Computed values

Sr2In3N2 (P2/m)
functional: r²SCAN
average volume per atom: 21.1 A^3/atom

FeF3 (Pnma)
functional: r²SCAN+U
enthalpy of formation: -2.51 eV atom⁻¹
measured: FeF3 (D0_12, R-3c): formation enthalpy -1041.8 kJ/mol (298 K)

orthorhombic MgSnN2
functional: r²SCAN
rigidity modulus: 67 GPa
modulus of elasticity in tension: 171 GPa

BaGeSi (Pnma)
functional: r²SCAN
net magnetic moment μ: 0.00 μB per atom